First-principles data

Crystal & Space group & Theory & r.m.s. amplitude of thermal vibration of Cd along the c-axis at T = 298 K [Å] & Cd RMS displacement ⊥ c at 298 K [Å] & r.m.s. amplitude of thermal vibration of Al along the c-axis at T = 298 K [Å] & Al RMS displacement ⊥ c at 298 K [Å] & r.m.s. amplitude of thermal vibration of Sb along the c-axis at T = 298 K [Å] & Sb RMS displacement ⊥ c at 298 K [Å] \\
\hline
rhombohedral CdAl$_{4}$Sb$_{4}$S & R3m & r²SCAN+rVV10 & 0.117 & 0.138 & 0.109 & 0.111 & 0.104 & 0.105 \\